## YRuPO (P4/nmm), (001)-plane biaxial strain: +1%, cell clamped out of plane
r²SCAN results
density of electronic states g(E) within roughly 0.2 eV on either side of the Fermi level: 0.286 states/eV per atom
E$_{strain}$: 3.630 meV atom⁻¹
mean in-plane stress σ$_{∥}$ (positive = tensile): 3.552 GPa

## Sn3SeTe2 (P-3m1)
Hartree-Fock results
computed electronic band gap: 3.89 eV

## V$_{11}$Co (Immm), uniaxial strain ε = +1.2% along [001]
r²SCAN results
lattice parameter a: 4.208 Å
b: 5.909 Å
cell length c: 12.46 Å
theoretical density: 6.641 g/cc
average nearest-neighbor distance: 2.535 Å
minimum first-shell distance around V: 2.531 Å

## Mn$_{2}$FeNi$_{2}$CoAl$_{2}$ (P-4m2), keeping the Mn$_{2}$FeIr$_{2}$CoAl$_{2}$ lattice
TM results
density of electronic states g(E) within roughly 0.2 eV on either side of the Fermi level: 0.446 states/eV per atom
degree of spin polarisation around E$_{F}$: 96.12 %
largest local magnetic moment (spin contribution): 3.098 Bohr magnetons

## PrTiGe (P4/nmm)
PBEsol results
remark: doubtful: the cells may be in different spin or electronic states, so their differences needn't come from the stated change
density of electronic states g(E) within roughly 0.2 eV on either side of the Fermi level: 3.885 states/eV per atom
degree of spin polarisation around E$_{F}$: 71.37 %

## LiBSe$_{2}$ (I-42d)
vdW-DF-C09 results
volume per atom: 17.9 Å³ per atom

## BiSF (P4/nmm), keeping the YSF lattice
HSE06 results
average nearest-neighbor distance: 2.568 Å
average Bi-site bond length (4 nearest neighbors): 2.487 Å

## Ta$_{2}$Al$_{3}$ (Cmcm), 20 GPa
r²SCAN results
density of electronic states g(E) within roughly 0.2 eV on either side of the Fermi level: 0.509 states/eV per atom

## SrTa$_{2}$V$_{2}$O$_{11}$ (Cm)
PBEsol+U results
computed smallest direct gap: 2.757 eV

## Ga$_{7}$P$_{4}$Sb$_{3}$ (R3m), -0.75% biaxial strain parallel to (11-20)
PET-OMat-S (machine-learned potential) results
volume per atom: 24.4 Å³ per atom

## InRuO$_{3}$ (Pnma)
PBEsol results
ΔH$_{f}$: -1.17 eV/atom

## Tl2GeBr3Cl2I (Cm)
PBEsol results
computed smallest direct gap: 0.790 eV

## CaSb$_{2}$RuO$_{6}$ (R3)
PBEsol results
magnetic moment: 0.20 μB per atom

## ScPtCuSn (F-43m)
LAK results
ΔH$_{f}$: -0.66 eV/atom

## CaGeO$_{3}$ wollastonite, +1.6% biaxial strain parallel to (001)
rigid-ion Morse (force field) results
E$_{strain}$: 3.547 meV atom⁻¹
mean in-plane stress σ$_{∥}$ (positive = tensile): 2.393 GPa

## TaNbIr$_{10}$ (C2/m)
SCAN+rVV10 results
volume per atom: 14.1 Å³ per atom